DFT results

Within r²SCAN, Li3LaAs2 [P-3m1] is found to have an optical permittivity ε_opt of 10.7, an ionic contribution to the dielectric constant of 16.6, a refr. index of 3.27, a double refraction of 0.008, a sub-bandgap reflectance of 0.283 and an electronic polarizability αe of 21.1 Å³ per formula unit.
HfTa(AsO4)3 [R3c] was studied in r²SCAN (remark: has imaginary modes), where its optical permittivity ε_opt equals 3.05, its refr. index equals 1.75, its double refraction equals 0.018, its sub-bandgap reflectance equals 0.074, its electronic polarizability αe equals 27.1 Å³ per formula unit and its wavenumber of the highest-lying longitudinal polar phonon equals 1058 cm^-1.
Within HSE, AgGaSeS [I212121] is found to have an optical permittivity ε_opt of 6.35, a refr. index of 2.52, a double refraction of 0.053, a sub-bandgap reflectance of 0.187 and an electronic polarizability αe of 14.1 Å³ per formula unit.
Within HSE, BaSr2As2 [P-3m1] is found to have an optical permittivity ε_opt of 6.41, a refr. index of 2.53, a double refraction of 0.067, a sub-bandgap reflectance of 0.188 and an electronic polarizability αe of 27.5 Å³ per formula unit.